Simulation summary

Li12MnO7 in R-3m, rhombohedral | r²SCAN+U | largest atomic moment 4.30 μB | magnetisation 0.00 T | lead of parallel spins over the best other order -13 meV per magnetic atom
Fe7Si3O10(OH)8 in P1, triclinic | r²SCAN+U+rVV10 | formation energy -1.80 eV per atom
TlRuO3 in R-3, rhombohedral | r2SCAN meta-GGA | lead of parallel spins over the best other order -253 meV per magnetic atom
BiPtO4 in P1 | r²SCAN+rVV10 | density 10.25 g/cm³ | energy above competing phases 61 meV/atom | cohesive energy 4.29 eV/atom | states at Fermi level 0.22 per eV per atom
BaIrTe3 in P63/mmc, hexagonal | r2SCAN meta-GGA | density 7.31 g/cm³ | energy above competing phases 294 meV/atom | cohesive energy 3.96 eV/atom | states at Fermi level 0.90 per eV per atom
Zn3HfPN5 in Pna21, orthorhombic | r²SCAN+rVV10 | net magnetic moment 0.00 μB per atom
Lu2WRu6Sn3 (011) in Immm, orthorhombic | r2SCAN meta-GGA | surface energy 2.01 J/m²
NaCuMnGeO4 in I-4, start: HSE06 | spin-polarised G₀W₀@HSE06 (with r²SCAN+U's spin-orbit coupling added) | band gap by G0W0 from HSE06 with spin-orbit coupling 2.20 eV | splitting of the conduction edge between the spins by G0W0 from HSE06 with spin-orbit coupling 0.00 eV | margin from the conduction edge up to the lowest empty d level by G0W0 from HSE06 with spin-orbit coupling 3.67 eV
Ti12Mn12N5 in F-43m | DFT (PBEsol) | formation energy -0.80 eV per atom
MgAlVO4 (103) in Imma, orthorhombic | r2SCAN meta-GGA | surface energy 1.77 J/m²
BaHg2(AsO4)2 (100) in P-1, triclinic | r2SCAN meta-GGA | surface energy 0.46 J/m²
Ca3MnGe4As2 in P-3m1, trigonal | r2SCAN meta-GGA | density 4.30 g/cm³ | energy above competing phases 78 meV/atom | cohesive energy 3.75 eV/atom | states at Fermi level 0.28 per eV per atom
CaB2TeO6 in P1, triclinic | r2SCAN meta-GGA | density 3.85 g/cm³ | energy above competing phases 82 meV/atom | cohesive energy 5.68 eV/atom
RhSbTe2S in Pnma, orthorhombic | vdW-DF3-opt2 | formation energy -0.28 eV per atom
Si5C2O14 in P-4n2, tetragonal | PBE0 | calculated band gap 8.37 eV
Cu12ZrV4Se16 in I-43m, double counting: fixed, bands: r2scan, kelvin: 600 | r²SCAN+DMFT at 600 K with a fixed double counting | magnetic ions' share of the states at the poorer edge of the gap by DMFT, taken as 0 if there is no gap or a wide band sets it 0.00 %
Nb4C3N in R-3m, rhombohedral | a learned potential, on a structure that the potential relaxed and DFT didn't | volume by a learned potential, on a structure that it relaxed and DFT didn't 10.90 Å³ per atom | formation energy by a learned potential, on a structure that it relaxed and DFT didn't -0.820 eV per atom | energy above rivals by a learned potential, on a structure that it relaxed and DFT didn't 17 meV per atom
Sr2Mg3S5 in Pnnm, orthorhombic | r2SCAN meta-GGA | net magnetic moment 0.00 μB per atom
BiInNbTe5 in P1, triclinic | r²SCAN+rVV10 (remark: the magnetic order is undecided) | largest atomic moment 0.28 μB | magnetisation 0.01 T | size of the spin polarisation at Fermi level 3 % | lead of parallel spins over the best other order 0.0 meV per magnetic atom
MgSb2SiTe6 in R-3, rhombohedral | r²SCAN+rVV10 | volume 31.2 Å³ per atom
Sr2Mo2O5 in I4/mmm, tetragonal | r2SCAN meta-GGA | formation energy -2.47 eV per atom
Bi2MnSnS6 in P42/nnm, tetragonal | r²SCAN+rVV10 | density 5.06 g/cm³ | energy above competing phases 134 meV/atom | cohesive energy 3.52 eV/atom
SrHf7O15 in P-1, triclinic | r2SCAN meta-GGA | net magnetic moment 0.00 μB per atom
NbVAsP in P21/m, monoclinic | r2SCAN meta-GGA | largest atomic moment 1.35 μB | magnetisation 0.00 T | size of the spin polarisation at Fermi level 0.00 % | lead of parallel spins over the best other order -126 meV per magnetic atom
BaMg2Sb2 in P-3m1, trigonal | r²SCAN+rVV10 | density 4.44 g/cm³ | energy above competing phases -112 meV/atom | cohesive energy 3.25 eV/atom [lab value: density 4.47 g/cm³ (Al2CaSi2 type, X-ray density)]
NiSi2Sb in P4/nmm, tetragonal | r²SCAN+rVV10 | volume 16.5 Å³ per atom
MgZr2O5 in C2/m, monoclinic | r2SCAN meta-GGA | net magnetic moment 0.00 μB per atom
Cu3RuO4 in P-1 | r²SCANh | formation energy -0.83 eV per atom
VS in P63/mmc | PBEsol+DMFT at 600 K, paramagnetic | largest instantaneous local moment along one axis by DMFT 2.96 μB | paramagnet's largest lasting local moment along one axis by DMFT 2.79 μB | gap of the paramagnet by DMFT 0.5 eV
Sc4Si3 in I-43m, cubic | r2SCAN meta-GGA | volume 19.5 Å³ per atom
Fe6NiRh4Ga in Pmmm | r2SCAN meta-GGA | density 9.45 g/cm³ | energy above competing phases 28 meV/atom | cohesive energy 5.04 eV/atom | states at Fermi level 0.51 per eV per atom
Cu2C in P21/m, monoclinic | r2SCAN meta-GGA | net magnetic moment 0.00 μB per atom